Computed values

Calculations on monoclinic Mo₃Te₂O₁₅ (space group Cc) with r2SCAN meta-GGA yield a calculated smallest direct band-gap energy Eg,dir of 1.78 eV.